Simulation summary

Li2Sr3Si2 [Pbcm] | HSE06 | calculated band gap 0.71 eV
Al1 Ir1 Si1 [Amm2] | HSE06 | calculated band gap 0.00 eV
LiBr·H$_2$O [Cmcm] | HSE06 | calculated band gap 5.73 eV
NASICON-type LiZr$_2$(PO$_4$)$_3$ [R$\bar{3}$c] | HSE06 | calculated band gap 6.15 eV
Bi2MnTiO6 [R3] | HSE06 | calculated band gap 3.19 eV
CaMnSiO4 [Cmcm] | HSE06 | calculated band gap 4.41 eV
SrWON2 [Pmc21] | HSE06 | calculated band gap 1.18 eV
Al3 Cu1 La2 [P6$_3$/mmc] | r2SCAN | calculated band gap 0.00 eV
RbGdZnSe3 [Cmcm] | HSE06 | calculated band gap 3.03 eV
Ho1 O6 Sm3 [R$\bar{3}$] | r2SCAN (remark: 4f levels left out) | calculated band gap 4.55 eV
Ca3 Cr2 O14 Si4 [C2/c] | HSE06 | calculated band gap 4.33 eV
CaTbInBr6 [P-31c] | HSE06 (remark: 4f levels left out) | calculated band gap 3.76 eV
Al3 Am1 La1 O7 [P2$_1$] | HSE06 | calculated band gap 1.22 eV
Au1 Fr2 H1 O1 [P2$_1$/m] | HSE06 | calculated band gap 2.74 eV
Bi1 Br3 Ca3 [Pm$\bar{3}$m] | HSE06 | calculated band gap 2.40 eV
La5Ir2O12 [C2/m] | HSE06 | calculated band gap 0.80 eV
Ba2 Ge2 Sn1 [Cmmm] | HSE06 | calculated band gap 0.00 eV
Au2 F7 Rb1 [C2/c] | r2SCAN | calculated band gap 2.33 eV
Ag1 Br6 Mn2 Na1 [R3] | r2SCAN+U+rVV10 | calculated band gap 3.22 eV
Rb4 Si1 Te4 [P4$_2$/nmc] | HSE06 | calculated band gap 2.49 eV
C4 Eu8 I9 N7 [P3m1] | HSE06 | calculated band gap 2.60 eV
As1 Cd1 La1 O1 [P4/nmm] | r2SCAN | calculated band gap 1.59 eV
NH4ZnBP2O8 [P-1] | HSE06 | calculated band gap 6.97 eV
Ag2 Pu1 Rb2 S4 [C2/m] | HSE06 | calculated band gap 1.19 eV